Simulation summary

HISS run on interstitial oxygen near the interface between amorphous HfO2 and the underlying amorphous SiO2, site in a-HfO2 at 3.4 Å from interface no. 2, bound to 2 O in the +2 state and to 4 Hf in the -2 state (remark: one site in one model; a metastable level in HSE06; the glass itself may hold the carrier; its depth differs with its charge; the same calculation in HSE06 missed its lab check) finished: defect level (+1/0) above E_V of a-HfO2 = 0.51 eV
TASK run on oxygen vacancy (V_O) close to the interface between amorphous HfO2 and amorphous Al2O3, site in the amorphous Al2O3 film, 4.1 Å off interface 1, CN = 3 (Al) (remark: one site in one model; a metastable level in HSE06; a nearby site is lower; a lower state of another sort isn't counted; not converged with the cell's size; a lower structure may be missing; the same calculation in HSE06 missed its lab check) finished: defect level (+2/+1) above E_V of a-HfO2 = 3.65 eV
HSE06 hybrid DFT run on interstitial H near the HfO2/Ga-terminated GaAs(001) interface, 0.7 Å into the amorphous HfO2 from interface 2, the lower cation-terminated (001) face of GaAs against HfO2, bonded to 1 O at charge +1, bonded to 1 O at charge -1 (remark: one site in one model; one charge is only metastable; the H stays a proton, with its electrons on the stack's own atoms; this method missed its lab check) finished: defect level (+1/-1) above E_V of a-HfO2 = 3.67 eV, conduction band minimum of amorphous HfO2 minus the (+1/-1) charge transition level = 1.89 eV
HSE06+D3(BJ) run on H interstitial near the amorphous HfO2/monolayer WSe2 interface, interface 2, 0.4 Å deep in monolayer WSe2, binds 1 O when in charge state +1 and 1 Hf when in charge state -1 (remark: one site in one model; one charge is only metastable; its depth differs with its charge; this method missed its lab check) finished: defect level (+1/-1) above E_V of a-HfO2 = 4.38 eV, conduction band minimum of amorphous HfO2 minus the (+1/-1) charge transition level = 1.17 eV
HSE06 hybrid DFT run on interstitial H near the HfO2/In-terminated InAs(001) interface, 4.7 Å into the amorphous HfO2 from interface 2, the lower cation-terminated (001) face of InAs against HfO2, bonded to 1 O at charge +1, bonded to 2 Hf at charge -1 (remark: one site in one model; one charge is only metastable; this method missed its lab check) finished: defect level (+1/-1) above E_V of a-HfO2 = 3.56 eV, conduction band minimum of amorphous HfO2 minus the (+1/-1) charge transition level = 2.00 eV, E_t − E_v (0/-1), InAs = -0.47 eV, depth of the (0/-1) level below the InAs conduction band minimum = 0.71 eV, defect level (0/-1) above E_V of a-HfO2 = 1.89 eV, conduction band minimum of amorphous HfO2 minus the (0/-1) charge transition level = 3.66 eV
HSE06 hybrid DFT run on interstitial O near the interface of amorphous HfO2 on amorphous In3GaZn2O8, 1.0 Å into the amorphous HfO2 from interface 1, bonded to 2 Hf + 1 O + 1 Zn at charge +2, bonded to 1 Hf + 1 In + 1 Zn at charge -2 (remark: one site in one model; a metastable level; this method missed its lab check) finished: defect level (-1/-2) above E_V of a-HfO2 = 1.64 eV, conduction band minimum of amorphous HfO2 minus the (-1/-2) charge transition level = 3.91 eV